DFT results

Task: estimate the PBE result for InGa2AlO6 in R3 (R3 order with 100% unlike pairs) (remark: doubtful: it includes the strain energy of another functional's geometry).
Answer: energy measured from that of the R3 ordering with an unlike-pair fraction of 54% 6.412 meV atom⁻¹